Crystal & Case & Functional & Remark & Result \\
\hline
ZrSSe/ZrSe$_{2}$ heterobilayer (top/bottom) in AbC/CaB stacking, upper layer S-Zr-Se bottom to top & sites lettered from the bottom, anions in capitals, strained to a common lattice & HSE06-D3(BJ) on r²SCAN+rVV10 geometries & not checked against measurements & Δφ (electrostatic potential in vacuum, above minus below) -64.3 mV \\
SnSSe (S-Sn-Se from the top) on PtSe$_{2}$ in the AbC CbA stacking & sites lettered from the bottom, anions in capitals, strained to a common lattice & optB86b-vdW & not checked against measurements & Δφ (electrostatic potential in vacuum, above minus below) -297.3 mV \\
bilayer of GaSe-type Ga2SSe (Se-Ga-Ga-S from the bottom) on SnS2 in AbC AbbA stacking & sites lettered from the bottom, anions in capitals, strained to a common lattice & HSE06-D3(BJ) on r²SCAN+rVV10 geometries & not checked against measurements & Δφ (electrostatic potential in vacuum, above minus below) -187.6 mV \\
AbA BcB-stacked Janus bilayer MoSSe (Se-Mo-S/S-Mo-Se) & at +4% biaxial strain, sites lettered from the bottom, anions in capitals & rev-vdW-DF2 & not checked against measurements & Δφ (electrostatic potential in vacuum, above minus below) -85.0 mV; rigid-layer shear (C) mode frequency 20.8 1/cm; interlayer breathing mode frequency in the rigid-layer approximation 35.0 1/cm; VB splitting at K (top two bands) 89 meV; electrostatic potential offset Δφ of the upper layer relative to the lower (averaged over atomic positions) -84.2 mV \\
a bilayer of H-WSeTe (Se-W-Te from the bottom) in AbA AcA stacking & sites lettered from the bottom, anions in capitals & optB86b-vdW & not checked against measurements & Δφ (electrostatic potential in vacuum, above minus below) 1284.4 mV \\
an antiparallel bilayer of GaSe-type InS on SnSe2 in AbC BaaB stacking & sites lettered from the bottom, anions in capitals, strained to a common lattice & optB86b-vdW & not checked against measurements & Δφ (electrostatic potential in vacuum, above minus below) -36.9 mV; rigid-layer shear (C) mode frequency 14.7 1/cm; interlayer breathing mode frequency in the rigid-layer approximation 25.5 1/cm \\
a parallel bilayer of H-WTe2 on SnS2 in AbC AbA stacking & sites lettered from the bottom, anions in capitals, strained to a common lattice & rev-vdW-DF2 & not checked against measurements; rough, as the gap is nearly or fully closed & Δφ (electrostatic potential in vacuum, above minus below) 328.3 mV; rigid-layer shear (C) mode frequency 17.2 1/cm; interlayer breathing mode frequency in the rigid-layer approximation 27.2 1/cm \\
a bilayer of GaSe-type Ga2SSe (Se-Ga-Ga-S from the bottom) on GaSe-type Ga2SSe (S-Ga-Ga-Se from the bottom) in AbbA BccB stacking & sites lettered from the bottom, anions in capitals & rev-vdW-DF2 & not checked against measurements & Δφ (electrostatic potential in vacuum, above minus below) -24.5 mV; rigid-layer shear (C) mode frequency 13.9 1/cm; interlayer breathing mode frequency in the rigid-layer approximation 26.9 1/cm; electrostatic potential offset Δφ of the upper layer relative to the lower (averaged over atomic positions) -24.3 mV \\
GaS multilayer of 4 layers with stacking sequence AbbA, BccB, CbbC, BaaB & sites lettered from the bottom, anions in capitals & HSE06-D3(BJ) on r²SCAN+rVV10 geometries & not checked against measurements & Δφ (electrostatic potential in vacuum, above minus below) -13.7 mV; out-of-plane 2D polarization (positive upward) -0.121 pC/m \\
a bilayer of ZrSSe (S-Zr-Se from the bottom) on SnSe2 in AbC BaC stacking & sites lettered from the bottom, anions in capitals, strained to a common lattice & rev-vdW-DF2 & not checked against measurements & Δφ (electrostatic potential in vacuum, above minus below) -101.5 mV; rigid-layer shear (C) mode frequency 15.6 1/cm; interlayer breathing mode frequency in the rigid-layer approximation 31.7 1/cm \\
bilayer of α-In2Se3-type Al2Te3 (fourfold side down) in AbBcA AcCbA stacking & sites lettered from the bottom, anions in capitals & optB86b-vdW & not checked against measurements; rough, as the gap is nearly or fully closed & Δφ (electrostatic potential in vacuum, above minus below) -2096.7 mV \\
PtSSe/ZrS$_{2}$ van der Waals bilayer in AbC BcA stacking, upper PtSSe layer with S facing ZrS$_{2}$, Se facing vacuum and Pt in between & sites lettered from the bottom, anions in capitals, strained to a common lattice & HSE06-D3(BJ) on r²SCAN+rVV10 geometries & not checked against measurements & Δφ (electrostatic potential in vacuum, above minus below) 753.3 mV \\
parallel bilayer of H-WTe2 on ZrS2 in AbC BcB stacking & sites lettered from the bottom, anions in capitals, strained to a common lattice & rev-vdW-DF2 & not checked against measurements; rough, as the gap is nearly or fully closed & Δφ (electrostatic potential in vacuum, above minus below) 562.3 mV; rigid-layer shear (C) mode frequency 14.4 1/cm; interlayer breathing mode frequency in the rigid-layer approximation 33.0 1/cm \\
bilayer of H-MoSeTe (Se-Mo-Te from the bottom) in AbA CbC stacking & sites lettered from the bottom, anions in capitals & HSE06-D3(BJ) on r²SCAN+rVV10 geometries & not checked against measurements & Δφ (electrostatic potential in vacuum, above minus below) 1483.7 mV \\
HfS$_{2}$-supported HfSSe layer (S-Hf-Se bottom to top) in AbC AbC registry & sites lettered from the bottom, anions in capitals, strained to a common lattice & rev-vdW-DF2 & not checked against measurements & Δφ (electrostatic potential in vacuum, above minus below) -0.2 mV; rigid-layer shear (C) mode frequency 16.2 1/cm; interlayer breathing mode frequency in the rigid-layer approximation 31.6 1/cm \\
a bilayer of ZrSSe (S-Zr-Se from the bottom) on GaSe midway between AbbA BcA and AbbA CaB stacking & sites lettered from the bottom, anions in capitals, strained to a common lattice & optB86b-vdW & not checked against measurements & Δφ (electrostatic potential in vacuum, above minus below) -95.8 mV \\
bilayer of GaSe-type Ga2SeTe (Se-Ga-Ga-Te from the bottom) in AbbA CaaC stacking & sites lettered from the bottom, anions in capitals & rev-vdW-DF2 & not checked against measurements & Δφ (electrostatic potential in vacuum, above minus below) 693.5 mV; rigid-layer shear (C) mode frequency 12.1 1/cm; interlayer breathing mode frequency in the rigid-layer approximation 22.9 1/cm \\
two-layer GaSe in parallel orientation (lower layer AbbA, upper layer BccB) & at +4% biaxial strain, sites lettered from the bottom, anions in capitals & rev-vdW-DF2 & not checked against measurements & Δφ (electrostatic potential in vacuum, above minus below) -12.6 mV; rigid-layer shear (C) mode frequency 14.6 1/cm; interlayer breathing mode frequency in the rigid-layer approximation 25.6 1/cm; electrostatic potential offset Δφ of the upper layer relative to the lower (averaged over atomic positions) -15.0 mV \\
HfSSe/HfSe$_{2}$ heterobilayer (top/bottom) in AbC/CaB stacking, upper layer S-Hf-Se bottom to top & sites lettered from the bottom, anions in capitals, strained to a common lattice & rev-vdW-DF2 & not checked against measurements & Δφ (electrostatic potential in vacuum, above minus below) -37.4 mV \\
bilayer of WSiGeN4 (N-Ge-N-W-N-Si-N from the bottom) on WSi2N4 in AbBcBbA CaAbAaC stacking & sites lettered from the bottom, anions in capitals, strained to a common lattice & HSE06-D3(BJ) on r²SCAN+rVV10 geometries & not checked against measurements & Δφ (electrostatic potential in vacuum, above minus below) 472.1 mV \\
bilayer of BiTeI (Te-Bi-I from the bottom) midway between AbC AcB and AbC BaC stacking & sites lettered from the bottom, anions in capitals & HSE06-D3(BJ) on r²SCAN+rVV10 geometries & not checked against measurements & Δφ (electrostatic potential in vacuum, above minus below) -898.7 mV \\
bilayer of GaSe-type In2SSe (S-In-In-Se from the bottom) on InSe in AbbA AccA stacking & sites lettered from the bottom, anions in capitals, strained to a common lattice & HSE06-D3(BJ) on r²SCAN+rVV10 geometries & not checked against measurements & Δφ (electrostatic potential in vacuum, above minus below) 204.3 mV \\
AbA BcB-stacked Janus bilayer WSSe (Se-W-S/S-W-Se) & at -4% biaxial strain, sites lettered from the bottom, anions in capitals & optB86b-vdW & not checked against measurements & Δφ (electrostatic potential in vacuum, above minus below) -56.3 mV; rigid-layer shear (C) mode frequency 15.5 1/cm; interlayer breathing mode frequency in the rigid-layer approximation 26.6 1/cm; VB splitting at K (top two bands) 59 meV; electrostatic potential offset Δφ of the upper layer relative to the lower (averaged over atomic positions) -54.4 mV \\
a bilayer of GaSe-type Ga2SSe (S-Ga-Ga-Se from the bottom) on H-MoTe2 in AbA CaaC stacking & sites lettered from the bottom, anions in capitals, strained to a common lattice & optB86b-vdW & not checked against measurements & Δφ (electrostatic potential in vacuum, above minus below) 289.4 mV; rigid-layer shear (C) mode frequency 12.9 1/cm; interlayer breathing mode frequency in the rigid-layer approximation 24.9 1/cm \\
a bilayer of PtSSe (S-Pt-Se from the bottom) on PtS2 in AbC BaC stacking & sites lettered from the bottom, anions in capitals, strained to a common lattice & HSE06-D3(BJ) on r²SCAN+rVV10 geometries & not checked against measurements & Δφ (electrostatic potential in vacuum, above minus below) 656.4 mV \\
antiparallel bilayer of Bi2Se3 in AbCaB CbAcB stacking & sites lettered from the bottom, anions in capitals & rev-vdW-DF2 & not checked against measurements & Δφ (electrostatic potential in vacuum, above minus below) 24.3 mV; rigid-layer shear (C) mode frequency 12.1 1/cm; interlayer breathing mode frequency in the rigid-layer approximation 19.8 1/cm; electrostatic potential offset Δφ of the upper layer relative to the lower (averaged over atomic positions) 18.5 mV \\
parallel bilayer of CdI2-type ZnBr2 on GaSe in AbbA CaB stacking & sites lettered from the bottom, anions in capitals, strained to a common lattice & HSE06-D3(BJ) on r²SCAN+rVV10 geometries & not checked against measurements & Δφ (electrostatic potential in vacuum, above minus below) 80.3 mV \\
ZrSSe over HfSe$_{2}$ (Se, Zr and S planes from the bottom up) at the AbC AbC/AbC BcA midpoint stacking & sites lettered from the bottom, anions in capitals, strained to a common lattice & rev-vdW-DF2 & not checked against measurements & Δφ (electrostatic potential in vacuum, above minus below) 7.5 mV \\
a bilayer of SnSSe (S-Sn-Se from the bottom) on HfSe2 midway between AbC AbC and AbC BcA stacking & sites lettered from the bottom, anions in capitals, strained to a common lattice & HSE06-D3(BJ) on r²SCAN+rVV10 geometries & not checked against measurements & Δφ (electrostatic potential in vacuum, above minus below) 281.6 mV \\
bilayer of GaSe-type GaInS2 (S-Ga-In-S from the bottom) on SnSe2 midway between AbC AccA and AbC BaaB stacking & sites lettered from the bottom, anions in capitals, strained to a common lattice & rev-vdW-DF2 & not checked against measurements & Δφ (electrostatic potential in vacuum, above minus below) -252.4 mV \\